Q: What does r2SCAN ΔSCF on r2SCAN+rVV10 geometries give for a surface O atom (bonded to H and Zr, and to Si of the adsorbate; 0.2 Å above the adsorbate-free surface's top heavy atom) beside intact adsorbed SiH2Cl2 on hydroxylated monoclinic ZrO2(-111), with 4.5 bridging OH per nm² (coverage 0.75 per nm²) (remark: its lab check passed, but had no case like this; at best metastable, as a reacted form is lower; a bond of the surface opens)?
A: The EB(O 1s) (adsorbate-free surface E_vac = 0, calibrated to one experimental line) is 536.96 eV, the XPS chemical shift of O 1s from the substrate component is 2.30 eV, the initial-state contribution to the O 1s core-level shift relative to the substrate peak is 0.98 eV and the relaxation contribution to the O 1s chemical shift with respect to the substrate peak is 1.32 eV.

Task: estimate the r2SCAN+rVV10 result for the reaction O-H* + Si3H8 → O-SiH2(SiH3)* + SiH4 (first ligand exchange) on hydroxylated α-Al2O3(0001), with 15.3 bridging OH per nm² (1.37 nm² cell).
Answer: ε_HOMO of the starting slab relative to the vacuum level -5.57 eV, energy of the slab's lowest unoccupied state relative to the vacuum level before reaction -0.60 eV, vacuum-referenced highest occupied level of the reacted slab once any volatile product has desorbed -5.27 eV and lowest unoccupied orbital energy of the slab on the vacuum scale after the step, once any gaseous product has left -0.79 eV

Task: estimate the r2SCAN on HSE06 geometries result for a mercury substitutional on titanium in rutile O2Ti (charge -1, spin 1/2, about Ci symmetry, nucleus: O with 2 Ti at 1.89 to 1.90 Å and 1 Hg at 2.11 Å, 2.11 Å from the atom with the most spin, mean of 2 alike) (remark: this charge is never the stable one).
Answer: ¹⁷O quadrupole coupling constant -4.42 MHz and Voronoi spin population of the atom 0.074 electrons

Q: What does LAK on r2SCAN geometries give for an O atom (bonded to 1 In and 2 Ga at 1.84 to 2.05 Å) in a-InGaZnO (In:Ga:Zn = 1:4:1) (defect-free, melt-quenched sample 8) (remark: such values missed their lab check; a learned potential made the glass)?
A: The ¹⁷O QCC (C_Q) is 4.67 MHz.

Q: What does DFT (PBEsol) give for W diffusion along the Σ = 9 (114)[1-10] symmetric tilt boundary in body-centered cubic Mo (remark: the same calculation in r2SCAN missed its lab check)?
A: The W–V pair migration energy along [1-10] (Mo sites) is 1.33 eV, the W–V pair migration energy along [22-1] (Mo sites) is 1.33 eV, the tungsten interstitial or interstitialcy migration barrier in the [1-10] direction is 1.02 eV and the tungsten interstitial or interstitialcy migration barrier in the [22-1] direction is 1.10 eV.

Task: estimate the rev-vdW-DF2 result for SiBrCl adsorbed on the Si-terminated Mo5Si3(110) surface.
Answer: shortest Si–Mo bond length between adsorbate and surface 2.50 angstrom, chlorine–silicon bond length in the adsorbate 2.10 angstrom and silicon–bromine bond length in the adsorbate 2.27 angstrom

Task: estimate the r2SCAN+rVV10 result for the reaction Si-O + CH3OH → Si-OCH3 + H-O of one molecule with one Si-O bond in Si32P4O74 supercell representing PSG with Si/P = 8 (at one 1.63 Å bond picked for a low transition state and for a low product, with the attacked Si bonded to 4 O, and the leaving O to 2 Si at an angle of 126° to the bond, in the product) (remark: the glass is a bond-switching model).
Answer: Si–O distance for the scissile bond (attacked to departing atom) 3.26 angstrom, distance from the molecule-derived O to the attacked Si site 1.63 angstrom, O–H distance (O from the molecule, H the transferred atom) 1.76 angstrom and leaving O–transferred H separation 0.98 angstrom

Q: What does ωB97M-V/SMD//B3LYP-D4 with no outer waters give for the aqueous conversion of [Cd(C2HO4)(H2O)5]⁺ (octahedral, singlet, ligand bound by 1 carboxyl O, protonated at carboxyl O) to [Cd(C2HO4)(H2O)6]⁺ (pentagonal bipyramidal, singlet, ligand bound by 1 carboxyl O, protonated at carboxyl O) (balanced by liquid water; ligand, in any protonation state: oxalate) (remark: not checked against measurements)?
A: The standard Gibbs energy change at 25 °C is 8.6 kJ/mol.

Q: What does harmonic transition-state theory on optB88-vdW//rev-vdW-DF2 give for the reaction SiH(CH3)3* → Si(CH3)3* + H* on Ru(0001) precovered with 5.9 CH3 per nm² (1.02 nm² cell) (remark: the same calculation in rev-vdW-DF2 missed its lab check on clean surfaces' barriers; an adsorbed state may be short-lived; may be too fast, as any rise to the separated fragments isn't counted)?
A: The lg(k_fwd/s⁻¹) at 200 °C is 7.8, the lg(k_fwd/s⁻¹) at 300 °C is 8.4 and the lg(k_fwd/s⁻¹) at 400 °C is 8.8.

Q: What does HSE06 hybrid DFT give for vacant O site near the junction of SiO2 with the (001) surface of Ge (interface 2, depth 2.8 Å into a-SiO2, 2 silicon neighbors) (remark: one site in one model; one charge is only metastable; not converged with the cell's size; this method missed its lab check)?
A: The ε(+2/+1) − E_VBM, Ge is -0.28 eV, the thermodynamic transition level (+2/+1), energy below the conduction band minimum of Ge is 0.95 eV, the thermodynamic transition level ε(+2/+1) relative to the valence band maximum of amorphous SiO2 is 3.40 eV, the EC − Et (+2/+1, a-SiO2) is 4.07 eV, the ε(+2/0) − E_VBM, Ge is -1.04 eV and the thermodynamic transition level (+2/0), energy below the conduction band minimum of Ge is 1.71 eV.

Task: estimate the r2SCAN meta-GGA result for a magnesium substitutional on indium adjacent to a magnesium substitutional on indium in bixbyite In2O3 (Ia-3) (0 charge state, on the indium site with 6 oxygen neighbors between 2.13 and 2.23 Å) (remark: such values missed their lab check).
Answer: initial-state O 1s core-level binding energy shift relative to the pristine crystal for an atom 3.0 Å from the defect center (higher value of 2 inequivalent site types at that distance) -0.23 eV, O 1s binding energy shift relative to defect-free bulk in the initial-state approximation (single atom 3.1 Å from the defect centre) 1.92 eV, O 1s binding energy shift relative to defect-free bulk in the initial-state approximation (single atom 3.5 Å from the defect centre) -0.51 eV, O 1s binding energy shift relative to defect-free bulk in the initial-state approximation (single atom 3.8 Å from the defect centre) -0.12 eV and O 1s binding energy shift relative to defect-free bulk in the initial-state approximation (single atom 5.7 Å from the defect centre) 0.39 eV

Q: What does r2SCAN meta-GGA give for the oxygen self-interstitial in monoclinic Ga2O3 (spin-polarized, total moment 1 μB at charge state -1 and 0 μB at charge state -2, not the lowest-energy structure but a metastable one at charge state -2) (remark: one charge is never the lowest (negative U); this method missed its lab check)?
A: The trap level Et − Ev (1-/2-) is 2.27 eV and the trap depth Ec − Et (1-/2-) is 0.75 eV.